Calculated properties

Crystal  Space group  Case  Theory  Remark  Result
ZnAg2La  R-3m, No. 166  -  PET-OMAD-S (machine-learned potential)  -  softest optical mode frequency at q = 0 (negative if unstable) 51.26 cm-1
GaPd2Y2  P4/mbm, No. 127  neutral Pd_Ga center, 30-atom cell  DFT-HSE06  -  average DOS within approximately ±0.4 eV of the Fermi level 0.454 states/eV per atom
InPt4P  P4/mmm, No. 123  neutral Pt_In center, 24-atom cell  DFT-PBEsol  -  average DOS within approximately ±0.4 eV of the Fermi level 0.423 states/eV per atom
In4Au3Sb2(0 1 0) slab  Immm, No. 71  9.4 Å film  DFT-PBEsol  -  E_vac − EF 4.49 eV
AuNa3O2(1 0 0) slab  P42/mnm, No. 136  14.5 Å film  MACE-MPA-0 (machine-learned potential)  -  γ_surf 0.52 J/m2
Be2SrPAs(1 0 0) slab  I4mm, No. 107  7.4 Å film  HSE03  doubtful: the cells may differ in a second way, such as a distortion that only some of them made, so their differences needn't come from the stated change  theoretical VBM–CBM gap 1.21 eV
MoWSSe3  P-6m2, No. 187  Sb_Mo center, 1 in 6  DFT-r2SCAN  -  theoretical E_gap (HOMO-LUMO) 0.000 eV
In2Ga2S5Se  C2  neutral S vacancy (site 2 of 3), 30-atom cell  PBE0  -  theoretical largest gap near EF 0.725 eV